r2SCAN on HSE06 geometries run on diamond cubic silicon, substitutional cobalt dopant, charge 0, spin 1/2, about C3v symmetry, nucleus: Si with 4 Si at 2.35 to 2.36 Å, 5.91 Å from the atom with the most spin, mean of 3 alike (remark: not fully relaxed; may be spin-contaminated) finished: net spin on the atom (in its Voronoi cell) = 0.018 electrons